Calculated properties

When the Cu-Ag compound Cu7Ag in P4/mmm is calculated with DFT (r2SCAN), the plasma frequency is 8.7 eV, the v_F,rms is 1.12 ×10⁶ m/s, the ħω_ln is 17 meV, the coupling-weighted RMS phonon energy is 19 meV, the Eliashberg function moment 2∫ω α²F(ω) dω is 51 meV² and the phonon energy ħω where cumulative λ(ω) reaches λ/2 is 18 meV. We ran r2SCAN and r2SCAN+rVV10 on plumboselite (Pb3O2(SeO3)) in Cmc21 (remark: signs depend on the cell's orientation) and found that its electronic contribution to the Pockels coefficient r33 is -1.53 pm/V, its electronic contribution to the Pockels coefficient r23 is -0.38 pm/V, its electronic contribution to the Pockels coefficient r42 is -0.39 pm/V, its electronic contribution to the Pockels coefficient r13 is -0.53 pm/V and its electronic contribution to the Pockels coefficient r51 is -0.57 pm/V. When electrons in Y2GeO4(CO3) in P-1 is calculated with HSE06 + SOC, the S (300 K, doping 1e+18 cm⁻³) is -430 μV K⁻¹, the S (300 K, doping 1e+19 cm⁻³) is -237 μV K⁻¹, the S (300 K, doping 1e+20 cm⁻³) is -84 μV K⁻¹ and the S (300 K, doping 1e+21 cm⁻³) is -34 μV K⁻¹. We ran DFT (r2SCAN) on BiMg2O2(PO4) in Pnma (at 300 K) and found that its ω at 50% κ_ph accumulation is 56 cm⁻¹ and its ω at 90% κ_ph accumulation is 258 cm⁻¹.